Computed values

Hf0.5Zr0.5O2 + 3.12 at.% Sr (cation basis), orthorhombic Pbca, antipolar, with 1.56% of O sites empty to balance the dopant charge, clamped to the polar phase's (111) plane at -2% biaxial strain, in its own lowest orientation, one quasi-random Zr16Hf15SrO63 cell by r²SCAN+rVV10 => effective coordination number of Sr 6.1, mean bond length of Sr 2.440 Å, effective coordination number of Hf 6.7, mean bond length of Hf 2.115 Å, effective coordination number of Zr 6.7, mean bond length of Zr 2.135 Å